DFT results

Crystal & Symmetry & Method & Average Tl Bader charge [e] & Average Si Bader charge [e] & Average B Bader charge [e] & Average O Bader charge [e] \\
\hline
TlSi$_3$BO$_8$ & P$\bar{1}$ & r2SCAN meta-GGA & 0.85 & 3.35 & 2.47 & -1.67 \\